Simulation summary

surface reaction NH3(ads) + I(ads) → NH2(ads) + HI(ads) on Ir(111)
functional: optB88-vdW//rev-vdW-DF2
remark: the same calculation in rev-vdW-DF2 missed its lab check; no saddle, and the path may rise further
energy of the proposed path's top above the separately adsorbed reactants: 2.65 eV

BP in F-43m, intrinsic stacking fault on (111)
functional: LDA on r²SCAN geometries
step in an electron's potential energy across the fault (going towards the cation face): -0.102 eV

an adlayer of CH3C on Si-terminated TiSi(210) (axes b < c < a), 0.97 nm² cell
functional: rev-vdW-DF2
remark: not checked against measurements; a forced packing, past saturation
mean formation energy per adsorbate (11.3 per nm², against CH4(g) and H2(g)): 2.79 eV

gaseous ScCl3(OMe2), name: trichloro(dimethyl ether)scandium
functional: r²SCAN-D4//ωB97X-D3(BJ)
remark: not checked against measurements
vertical ionization energy: 10.11 eV
adiabatic ionization energy: 9.73 eV
adiabatic electron affinity: 0.57 eV
anion vertical detachment energy: 1.29 eV

β-phase Si3N4(0001) with 6.0 OH and 6.0 NH per square nanometre and SiCl4 adsorbed on it, molecular adsorbate, areal density 0.67 nm⁻²
functional: RPA@PBEsol//r²SCAN+rVV10
remark: not checked against measurements; the surface is metastable, as it has a lower form
adsorption energy (negative if bound): -0.30 eV

gas-phase ion-pair dissociation e⁻ + FeCl(CO)2 → Fe(CO)2⁺ + Cl⁻ + e⁻
functional: CCSD(T)//ωB97X-D3(BJ)
remark: not checked against measurements; a ground state's spin is unsure
thermochemical threshold energy at 0 K: 7.12 eV

180° domain wall on (010) in polar orthorhombic (Pca21) ZrO2, with the tetragonal pattern reversed and the polar layers in register, which is locally Pbca, strained across the polar axis by 0% along a and -1.5% along b
functional: GGA-PBEsol
remark: not checked against measurements; a lower form on the path isn't counted
wall energy: -33.8 mJ/m²
barrier for the whole wall to move one step (with oxygen staying in its cation tetrahedron): 479.4 mJ/m²

reactant complex of the gas-phase reaction Hf(N(CH3)2)3Cp + C6H5OH → Hf(OC6H5)(N(CH3)2)2Cp + HN(CH3)2, singlet; second reactant: a molecular model of a phenolic hydroxyl; surface modeled: an oxidised carbon mask, or a resist
functional: ωB97M-V//ωB97X-D3(BJ)
remark: not checked against measurements
enthalpy at 298 K relative to the separated reactants: -44.6 kJ/mol

Ni cluster with 5 atoms on Ta(110), most stable three-dimensional or standing geometry
functional: r²SCAN+rVV10
shortest Ni-Ni distance within the cluster: 2.30 Å
shortest distance to a surface Ta atom: 2.39 Å
net Bader charge on the cluster: -2.33 e
net Hirshfeld spin moment on the cluster: 0.8 μB
adhesion energy against the free cluster frozen in this shape (positive if bound): 13.65 eV

solid rhodium formation via Rh(CH2CHCH2)3(g) + 3/2 CH3CH(CH3)OH(g) → Rh(s) + 3/2 CH3C(CH3)O(g) + 3 CH3CHCH2(g)
functional: ωB97M(2) with measured sublimation enthalpies
remark: the same calculation in ωB97M-V missed its lab check
reaction enthalpy at 298 K: -0.84 eV

indium monoantimonide-I, interstitial O atom
functional: HSE
distance from the O atom to its nearest neighbour, Sb (charge 0): 1.92 Å

O2 adsorbate on a bare germanium (100) substrate, p(2×2) buckled-dimer surface, molecular adsorbate, areal density 0.78 nm⁻²
functional: r²SCAN+rVV10
remark: at best metastable, as a reacted form is lower in r2SCAN+rVV10
deformation energy of the surface: 0.51 eV
deformation energy of the adsorbate: 1.57 eV
interaction energy of the deformed adsorbate and surface: -3.76 eV
nonlocal dispersion term of the adsorption energy: -0.12 eV
zero-point energy change on adsorption: 0.05 eV
highest harmonic wavenumber of the adsorbate: 844 cm-1

TiO2 in the rutile structure with Ti partially replaced by Ga and Ta (4 and 4, respectively, in 8 formula units), zero-stress geometry in P-421m, lowest-energy atomic arrangement found, directions of the perfect rutile cell, taking a ≤ b
functional: DFT-LDA
remark: the same calculation in r2SCAN+rVV10 missed its lab check; undoped rutile TiO2 comes out much too soft
soft-mode frequency along a: 99 cm-1
soft-mode frequency along b: 99 cm-1
soft-mode frequency along c: 292 cm-1
soft-mode share of the ionic permittivity along a: 0.21
soft-mode share of the ionic permittivity along b: 0.21
soft-mode share of the ionic permittivity along c: 0.28

aqueous conversion of [TaOF3(OH)(H2O)]⁻ (distorted octahedral, singlet) to [TaF3(OH)3]⁻ (octahedral, singlet), liquid water as the balancing species
functional: r²SCAN-D4/SMD//B3LYP-D4 with no outer waters
remark: not checked against measurements
standard Gibbs energy change at 25 °C: -3.0 kJ/mol

gas-phase dissociative ionization e⁻ + SiEtCl3 → SiEtCl2 + Cl⁺ + 2 e⁻
functional: PBE0-D3(BJ)//ωB97X-D3(BJ)
remark: not checked against measurements
thermochemical threshold energy at 0 K: 17.66 eV

one Ir atom on free-standing graphene with a six-atom hole (one ring) whose 6 rim atoms are replaced by O
functional: RPBE on r²SCAN+rVV10 geometries
remark: not checked against measurements; assumes that the spin changes freely; a lower state that displaces an atom of the sheet isn't counted
barrier to pass through the sheet from its deepest site: 2.03 eV

Ge at the Σ5 (310)[001] symmetric tilt grain boundary in bcc Mo, one solute atom per 0.78 nm²
functional: r²SCAN
remark: this method missed its lab check
segregation energy from a substitutional site in bulk Mo (negative if bound) (most stable site): -0.63 eV

wurtzite Al0.67Sc0.33N with La on 8.33% of the cation sites, (0001) film at 0% biaxial strain, one quasi-random Al28Sc16La4N48 cell, single domain
functional: r²SCAN+rVV10
remark: not checked against measurements
piezoelectric constant e33: 2.40 C/m²
piezoelectric constant e31: -0.63 C/m²
piezoelectric constant e15: -0.43 C/m²
piezoelectric constant e31,f of a clamped film: -1.99 C/m²

an extra O atom in amorphous W4N, in one cell, at the highest saddle of the easiest endless path, with nearby atoms W 1.93, W 1.95, W 2.16, W 2.19 Å away
functional: r²SCAN
remark: a learned potential made the glass
Bader charge of O: -1.26 e
rough partial volume of O: 7.8 Å³
largest displacement of a host atom (one of W): 0.34 Å

Co in Fm-3m, Mo on Co's site
functional: GGA-PBEsol
remark: the same calculation in RPBE missed its lab check
relaxation volume: 2.6 Å³
slope of the formation energy with tensile biaxial strain in the (111) plane: -56 meV/%
slope of the formation energy with tensile strain under uniaxial stress along [100]: -10 meV/%

gas-phase reaction [Zn(SiH3)2]2 → 2 Zn(SiH3)2
functional: a collision-limit estimate on ωB97M(2)//PBE0-D3(BJ)
remark: not checked against measurements; at the collision or kT/h limit
log10 of an upper bound on the high-pressure rate constant in s⁻¹ (300 °C): 13.1
log10 of an upper bound on the high-pressure rate constant in s⁻¹ (400 °C): 13.1

(benzene)(1,3-cyclohexadiene)ruthenium adsorbed on TiN(111), with a full layer of NH in the places of the next N, coverage 1.08 per nm², intact
functional: r²SCAN+rVV10
remark: an idealized termination
shortest nonbonded distance from adsorbate H to surface Ti: 3.20 Å
largest change in Ru-C bond length on adsorption: 0.013 Å

aqueous [Ti(C3H6NO3)(OH)3(H2O)], distorted octahedral, singlet, ligand bound by 1 amine N and 1 carboxyl O, protonated at alcohol O; ligand, in any protonation state: L-serinate
functional: B3LYP-D4/C-PCM with no outer waters
O-H bond length of the most positive H: 0.970 Å
zero-point energy: 438.5 kJ/mol
coordination number of Ti: 6

amorphous gallium-zinc oxide (2:1 Ga:Zn), Ga atom (bonded to 4 O at 1.80 to 1.94 Å), non-defective cell, melt-quench realization 2
functional: HSE06 on r²SCAN geometries
remark: such values missed their lab check; a learned potential made the glass
quadrupole coupling C_Q of ⁷¹Ga: -28.9 MHz